Simulation summary

Within r2SCAN+rVV10, the (110) face of HgAg₂GeSe₄ (space group I4̄) (remark: perhaps lowered by a distortion) is found to have a surface energy σ of 0.4 J/m².